Calculated properties

Calculations on substitutional H on the Te site (H<sub>Te</sub>) in alpha-germanium telluride with r2SCAN+rVV10 yield a nearest-neighbor H-Ge distance (charge state +1) of 1.61 Å, a displacement of H from the lattice site in charge state +1 of 1.13 Å, a nearest-neighbor H-Ge distance (charge state -1) of 1.74 Å and a displacement of H from the lattice site in charge state -1 of 1.29 Å.